DFT results

r²SCAN run on LaAg₄ (I4/mmm) finished: out-of-plane (c-axis) ρλ product = 19.97 10⁻¹⁶ Ω m²
PBEsol run on IrAl (P3m1) finished: out-of-plane (c-axis) ρλ product = 16.71 10⁻¹⁶ Ω m²